Calculated properties

Fe3B4 [Immm] by GGA-PBEsol => magnetic moment 0.49 μB per atom
LaMnSi [P4/nmm] by GGA-PBEsol => magnetic moment 0.60 μB per atom [expt.: saturation moment per atom = 0.08 μB (PbFCl type)]
MnCo2Fe3 [P-3m1] by GGA-PBEsol => magnetic moment 2.07 μB per atom
Ti2NbC, slab cut parallel to the (100) plane, slab thickness of about 10 Å, indexed in the ordered cell, Ti atoms nearest the surface replaced with Cr by HSE12s => magnetic moment 0.43 μB per atom
CaFeSn3 [I4mm], (100) surface, 7.1 Å film by r²SCAN (remark: doubtful: the cells may differ in a second way, such as a distortion that only some of them made, so their differences needn't come from the stated change) => magnetic moment 0.50 μB per atom
Co2SnGe (001) [P2_1/c], 10.7 Å slab by HISS => magnetic moment 0.74 μB per atom
Ba2PoMnO6 (110) [Fm-3m], 5.8 Å slab by r²SCAN (remark: not the ground state) => magnetic moment 0.30 μB per atom
U2CrN3 (010) [Immm], 5.5 Å slab by GGA-PBEsol (remark: doubtful) => magnetic moment 0.77 μB per atom
Ir3Co [Imm2] by GGA-PBEsol => magnetic moment 0.61 μB per atom
Cs4IrO4 [C2/m], (010) surface, 13.3 Å film by GGA-PBEsol => magnetic moment 0.33 μB per atom
FeGeOS [P2_12_12_1] by HSE => magnetic moment 0.50 μB per atom
RuIr2Co2 (0001) [R-3m], 10.5 Å slab by BEEF-vdW => magnetic moment 0.79 μB per atom
MnAu6Ag2 (001) [C2/m], 16.4 Å slab by r²SCAN => magnetic moment 0.51 μB per atom
WV2O6 [P42/mnm], (001) surface, 17.2 Å film by BEEF-vdW (remark: doubtful: the cells may differ in a second way, such as a distortion that only some of them made, so their differences needn't come from the stated change) => magnetic moment 0.15 μB per atom
Nb3MoCoNiCu2 [Pmm2] by GGA-PBEsol => magnetic moment 0.03 μB per atom
Fe2Pt2Pd5 [C2/m] by HSE => magnetic moment 1.02 μB per atom
PrVO3 [Pm-3m] by PBEsol+U+SOC => magnetic moment 0.43 μB per atom
Ti7PtAg4 [C2/m] by r²SCAN (remark: doubtful) => magnetic moment 0.46 μB per atom
VSe2 [P6_3/mmc], atomically thin sheet, 1L by rVV10 => magnetic moment 0.24 μB per atom
Co2Ag (10-10) [P-3m1], 6.8 Å slab by PBEsol+SOC => magnetic moment 1.17 μB per atom
Co5Pt2 [C2/m], (100) surface, 8.0 Å film by HSE => magnetic moment 1.64 μB per atom
Co2ZnAl3 [P4/mmm], (101) surface, 5.5 Å film by r²SCAN => magnetic moment 0.28 μB per atom
FeIr2Rh (100) [I-4m2], 7.5 Å slab by BEEF-vdW => magnetic moment 0.89 μB per atom
ZrCoPt2, (100) film, about 8 Å thick ({110} on the underlying tetragonal axes) by BEEF-vdW => magnetic moment 0.29 μB per atom
TiNi8 [I4/mmm], (110) surface, 15.8 Å film by r²SCAN => magnetic moment 0.38 μB per atom
Ti7Co6 (10-11) [R-3m], 4.2 Å slab by vdW-DF-C09 => magnetic moment 0.22 μB per atom
UOSe [P4/nmm], (100) surface, 5.7 Å film by r²SCAN => magnetic moment 0.67 μB per atom
Fe4Zn3, (001) film, about 10 Å thick ({100} on the underlying cubic axes) by SCAN+rVV10 => magnetic moment 1.33 μB per atom
PrCoGe3 (100) [I4mm], 6.4 Å slab by GGA-PBEsol (remark: doubtful) => magnetic moment 0.40 μB per atom
Mn4Ga4Al3In [Imm2] by GGA-PBEsol => magnetic moment 0.44 μB per atom
Sc5CoAg4 (101) [P4/mmm], 9.6 Å slab by r²SCAN => magnetic moment 0.03 μB per atom
RhNi3Pd2 [P4/mmm] by r²SCAN => magnetic moment 0.71 μB per atom